Calculated properties

When L12 NbIr$_3$ is calculated with PBE, the bulk modulus is 315 GPa. We ran PET-OMat-S (machine-learned potential) on TiCr3O6 (R3) and found that its volume is 10.5 Å³ per atom.